When PdGeS4 [P2/m] (at 8 GPa) is calculated with rVV10 (remark: doubtful: it relaxed to a cell whose proportions differ from the given one's by over 8%), the volume is 17.6 Å³ per atom.
When PbSnSeTe [Pmm2, orthorhombic] is calculated with rVV10, the volume is 33.2 Å³ per atom.
When In<sub>4</sub>SbAs<sub>3</sub> [Pm-3m, cubic] is calculated with PBEsol, the volume is 23.9 Å³ per atom.
When CsMgAgTe2 [I-4m2] is calculated with r²SCAN, the volume is 34.0 Å³ per atom.